DFT results

| formula | symmetry | system | functional | remark | result |
|---|---|---|---|---|---|
| B-Nb2O5 | C2/c | Si on O's site, on the 8f site with 2 Nb neighbours at a mean 1.94 Å | r²SCAN with HSE06 band edges | a further charge may be stable | lowest stable charge 3 e |
| H2O2(ads) on clean Ti(0001) | - | coverage 0.84 per nm², reacted: split into 2 × OH (on Ti), 1 O-O bond opened | r²SCAN+rVV10 | the slab's magnetism is unchecked; the slab's magnetism is probably much exaggerated | work function change on adsorption -0.64 eV; magnitude of the adsorbate's Hirshfeld spin moment 0.16 μB |
| a-HfO2 with an OH site density of 6.7 sites/nm² | - | reaction MoCl5 → MoCl4* + Cl*, 1.19 nm² cell | optB88-vdW//r²SCAN+rVV10 | r2SCAN+rVV10 missed its lab check on barriers; one patch of a glass that a learned potential made; other bonds change too | transition-state energy (relative to the separated reactants) -2.36 eV |
| HfSiO4 | I4_1/amd | H_i-H_i associate, charge -2, atom: Si with 2 H at 1.57 Å and 4 O at 1.73 to 1.76 Å, 1.6 Å from the defect | HSE06 ΔSCF on r²SCAN geometries | such values missed their lab check; the frozen core may make Si's shifts 10 to 20% too large | core-level Si 2p binding-energy shift (relative to the perfect crystal) -1.67 eV |
| formation of [Hf(C2H4NO2)(OH)3(H2O)2] and H2O from [Hf(OH)4(H2O)2] and C2H5NO2 in aqueous solution | - | ligand, in any protonation state: acetohydroxamate | r²SCAN-D4/SMD//B3LYP-D4 with no outer waters | not checked against measurements, and ωB97M-V/SMD's mean absolute error on binding constants is 8.1 log units | log10 of the equilibrium constant at 25 °C 6.2 |
| Si-I | - | H_i-H_i associate, in its lowest form at each charge | r2SCAN | - | lowest principal value of the elastic dipole (positive if it expands the crystal) (charge 0) 2.7 eV; middle principal value of the elastic dipole (positive if it expands the crystal) (charge 0) 3.2 eV; highest principal value of the elastic dipole (positive if it expands the crystal) (charge 0) 3.2 eV |
| CuAu-I ordered In0.5Ga0.5As | - | La_i center, an ordered alloy, in the lowest form on its migration path | HSE06 | a rival form or path lies close; not checked against measurements | lowest principal value of the elastic dipole (positive if it expands the crystal) (charge +3, Fermi level at the valence band top) 12.6 eV; middle principal value of the elastic dipole (positive if it expands the crystal) (charge +3, Fermi level at the valence band top) 19.5 eV; highest principal value of the elastic dipole (positive if it expands the crystal) (charge +3, Fermi level at the valence band top) 22.1 eV |
| clean Ru(0001) single-crystal surface | - | ordered monolayer of the carboxylic acid C12H24O3 (R-COOH → RCOO* + ½ H2, R = 11-hydroxyundecyl), 5.29 molecules per nm², 1 per cell | rev-vdW-DF2 | this kind of calculation missed its lab check; such changes were mostly too negative | change in work function on coating -2.26 eV |
| clean (111) facet of Cu | - | reaction HfCp2Me2 → Hf(C5H5)2Me* + Me* (HfCp2Me2 = bis(cyclopentadienyl)dimethylhafnium), 0.88 nm² cell, gas at 10 Pa | transition-state theory on rev-vdW-DF2//r²SCAN+rVV10 | this method missed its lab check on sticking probabilities; a lower path may exist; the product can fall back, so it assumes a further step that takes 1 s; with estimated vibrations | log10 of the net rate per site in s⁻¹, ignoring competing reactions (150 °C) -8.8; log10 of the net rate per site in s⁻¹, ignoring competing reactions (250 °C) -9.8; log10 of the net rate per site in s⁻¹, ignoring competing reactions (350 °C) -10.5; log10 of the net rate per site in s⁻¹, ignoring competing reactions (450 °C) -11.0 |
| Mo | Im-3m | pair of substitutional titanium (replacing molybdenum) and interstitial oxygen atoms, 108-site supercell | RPBE on rescaled r²SCAN geometries | not checked against measurements; only an order of magnitude, with no vibrational entropy | log10 of the equilibrium pairing constant (the pairs' concentration over the product of the lone atoms', all per host atom, in dilute solution at 100 °C) 10.6; log10 of the equilibrium pairing constant (the pairs' concentration over the product of the lone atoms', all per host atom, in dilute solution at 400 °C) 6.1 |
| body-centered cubic Li | - | r2SCAN structure | PBEsol + Boltzmann transport with a constant mean free path | not checked against measurements | transverse orbital magnetoresistance Δρ/ρ (averaged over three axes, with field times mean free path at 100 T nm) 0.002 %; transverse orbital magnetoresistance Δρ/ρ (averaged over three axes, with field times mean free path at 1000 T nm) 0.13 %; longitudinal orbital magnetoresistance Δρ/ρ (averaged over three axes, with field times mean free path at 100 T nm) 0.001 %; longitudinal orbital magnetoresistance Δρ/ρ (averaged over three axes, with field times mean free path at 1000 T nm) 0.10 % |
| the gas-phase dissociative ionization e⁻ + Si(nBu)Cl2 → SiCl2 + nBu⁺ (rearranged) + 2 e⁻ | - | - | PBE0-D3(BJ)//ωB97X-D3(BJ) | not checked against measurements | thermochemical threshold energy at 0 K 9.09 eV |
| a-SiO2 with an OH site density of 4.1 sites/nm² | - | reaction O-[C5H13O2Si]* + Hf(NMe2)4 → O-Hf(NMe2)3* + [C5H13O2Si]NMe2 (Hf(NMe2)4 = tetrakis(dimethylamido)hafnium) at a full inhibitor layer of trimethoxy(propyl)silane (bound by Si(nPr)(OMe)3 + H* → SiC5H13O2* + CH4O; 2.8 per nm²), 1.45 nm² cell | r²SCAN+rVV10 | one patch of a glass that a learned potential made; the slab has a lower form | reacting Si-N distance at the transition state 1.81 Å; reacting Hf-O distance at the transition state 2.54 Å; reacting Si-O distance at the transition state 2.18 Å; reacting Hf-N distance at the transition state 2.43 Å |
| C–In pair (neutral atoms, isolated) | - | lowest electronic state found, relative to the separate atoms | scalar-relativistic ωB97M-V | not checked against measurements | interaction energy (0.15 Å apart) 9679.0 eV; interaction energy (0.2 Å apart) 5678.4 eV; interaction energy (0.25 Å apart) 3554.5 eV; interaction energy (0.3 Å apart) 2328.6 eV; interaction energy (0.35 Å apart) 1597.2 eV; interaction energy (0.4 Å apart) 1143.1 eV |
| Li2Tl | Cmcm | r2SCAN structure, axes a < c < b | PBEsol | - | product ρλ of resistivity and mean free path (constant mean free path, along a) 15.0 ×10⁻¹⁶ Ω m²; product ρλ of resistivity and mean free path (constant mean free path, along b) 19.2 ×10⁻¹⁶ Ω m²; product ρλ of resistivity and mean free path (constant mean free path, along c) 11.2 ×10⁻¹⁶ Ω m²; product ρλ of resistivity and mean free path (constant mean free path, from the conductivity's mean over directions) 14.4 ×10⁻¹⁶ Ω m² |
| second transition state in the aqueous cleavage of the Si-O bond of Si(OH)3-OH by HF2⁻ | - | 3 further explicit waters, etchant at 1 mol/L, associative path; at this point: 2 H transfers | ωB97M-V/SMD//B3LYP-D4 | - | Si-O Wiberg bond order (bond to the leaving group) 0.50; intrinsic atomic orbital charge on the central Si 1.91 e; intrinsic atomic orbital charge on the leaving O -0.83 e |
| Fe_W+V_S defect complex in free-standing 2H-WS2 single layer | - | - | r²SCAN+rVV10 | - | most stable charge with Fermi level in mid gap 0.00 e |
| a parallel bilayer of PtS2 on H-MoTe2 midway between AbA BcA and AbA CaB stacking | - | sites lettered from the bottom, anions in capitals, strained to a common lattice | r²SCAN+rVV10 | not checked against measurements | energy relative to AbA BcA stacking 29.99 meV per unit cell; interlayer spacing between the facing atomic planes 3.359 Å; electrostatic potential step (vacuum above minus below) -251.5 mV |
| NiAl | Pm-3m | Ga migration by the vacancy mechanism, on Al's site, paired with a vacancy of Al | optB86b-vdW on r²SCAN geometries | not checked against measurements | solute-vacancy binding energy (positive if they attract) 0.09 eV |
| NiAl(110) / TaN(0001) (WC type, Ta-terminated) coincidence interface containing interstitial B | - | one solute atom per 1.51 nm², matched at 13:20 surface cells, rotated by 16.1°, TaN strained by 1.5% and -0.6% | RPBE | the same calculation in r2SCAN missed its lab check; an idealized interface, with no sites tried inside the TaN; the conductor would break within itself first | Rice-Wang change in the work of separation per solute atom (negative if embrittling) (solute on the NiAl fracture surface) 1.06 eV |
| Al3Pd2 | P-3m1 | Cl_i center | RPBE + defect scattering theory | not checked against measurements; a host atom left its site as it relaxed | residual resistivity in the dilute limit (averaged over directions) 31.1 μΩ cm per at.% |
| amorphous InGaZnO4 (cooled at 3 K/ps) | - | In atom (bonded to 5 O at 2.08 to 2.39 Å), defect-free, quenched sample 3 | r²SCAN with semicore states | such values missed their lab check, which had only other elements; a learned potential made the glass | quadrupole coupling C_Q of ¹¹⁵In 194 MHz |
| gas-phase dissociative ionization e⁻ + GaCl2(OiPr) → GaCl2 + OiPr⁺ (rearranged) + 2 e⁻ | - | - | B2GP-PLYP-D3(BJ)//ωB97X-D3(BJ) | not checked against measurements | thermochemical threshold energy at 0 K 9.43 eV |
| V | Im-3m | - | HSE06 | not checked against measurements; this method has a lower state, which isn't used | ballistic conductance per area (across the (001) plane) 2.16 ×10¹⁵ S/m²; ballistic conductance per area (across the (110) plane) 2.06 ×10¹⁵ S/m²; ballistic conductance per area (across the (111) plane) 2.06 ×10¹⁵ S/m²; ballistic conductance per area (mean over all planes) 2.09 ×10¹⁵ S/m² |